First-principles data

compound	symmetry	theory	total magnetic moment per atom [μ_B/atom]
Ti2Ta2C3	No. 166	r²SCAN	0.00
Cu2BeSnS4	I-4	HSE06	0.00